Formula; Symmetry; Case; Method; Remark; Result
Ti2Ga; I4/mmm; neutral Ti-on-Ga antisite, 27-atom cell, Ga-rich; OFR2; doubtful: it includes the strain energy of another functional's geometry; formation energy 1.70 eV
ordered In0.25Al0.75P; P-4m2, No. 115; Sn_In, 1 in 4; DFT-r2SCAN; -; energy of substitution 1.63 eV
Fe4Pt5; I4/mmm, No. 139; neutral V_Fe, 27-atom cell, Pt-rich; DFT-r2SCAN; -; formation energy 0.80 eV
wurtz-stannite Cu2HgSiS4; -; -; evGW0@r²SCAN; -; "computed max. energy gap near E_F 1.032 eV; computed occupied-unoccupied gap 1.032 eV"
Li12As2BiP; Imm2, No. 44; -; SevenNet-0 (machine-learned potential); -; formation energy per atom -0.62 eV atom⁻¹
BaYCuSe3; P21/m, No. 11; (010) slab, 8.2 Å film; MS-PBEl; doubtful: it includes the strain energy of another functional's geometry; surface energy γ 0.53 J/m²
La2TaNbO8; C2; neutral Ar interstitial, 24-atom cell, from the pure elements; rSCAN; doubtful: it includes the strain energy of another functional's geometry; formation energy 4.53 eV
MgB2S4; I4/m, No. 87; neutral V_B, 56-atom cell; DFT-r2SCAN; -; "mean outward relaxation of the nearest neighbours around the defect 0.232 Å; largest atomic shift in the host crystal 1.327 Å"
LaCu2F6; C2/m; (010) surface, 6.1 Å film; DFT-PBEsol; -; surface energy γ 0.39 J/m²
ordered In0.75Al0.25As; Amm2, No. 38; neutral V_As (next to 2 Al and 2 In), 32-atom cell; r²SCAN+D3(BJ); -; "total magnetization of the cell 1 Bohr magnetons; largest single-site spin moment (m_max) 0.119 Bohr magnetons"
Hf3Rh2PdAl3; P-62m; (10-10) surface, 18.5 Å film; DFT-PBEsol; -; vacuum work function 4.16 eV
ordered Hf0.25Zr0.75Bi; Pmmn, No. 59; neutral Zr_Hf, 32-atom cell, from the pure elements; DFT-HSE06; doubtful: it includes the strain energy of another functional's geometry; formation energy -0.42 eV